First-principles data

When Fe$_{3}$Si$_{2}$W (P4/mmm, no. 123) (ε_[100] = -0.75%, uniaxial) is calculated with HSE12, the cell volume per atom is 11 A^3/atom. When Ta3Zr2CN4 (P3m1) (on the lattice of Ta3Nb2CN4) is calculated with r²SCAN, the density of states N(E) averaged over approximately E$_{F}$ ± 0.2 eV is 0.467 states/eV per atom. We ran LDA on MoVAl6 (P4/mmm) and found that its density of states N(E) averaged over approximately E$_{F}$ ± 0.2 eV is 0.541 states/eV per atom. When KTlS3 (Cmc21) is calculated with r²SCAN, the direction-averaged hole mass m$_{h}$ (harmonic mean) is 1.200 m₀. When La6Sb2Se3S (C2) is calculated with PBEsol, the lowest zone-centre optic mode frequency (negative when imaginary) is 66.81 1/cm. When AgCu$_{2}$Ni$_{2}$Pd (Cmmm, no. 65) is calculated with HSE06, the magnetic moment is 0.3 Bohr magnetons per atom. When AgAl (Pm, no. 6) is calculated with rMS-RPBEl, the density of states N(E) averaged over approximately E$_{F}$ ± 0.2 eV is 0.271 states/eV per atom. When HgGaS2 (I4/mcm) is calculated with r²SCAN, the lowest zone-centre optic mode frequency (negative when imaginary) is -189.3 1/cm.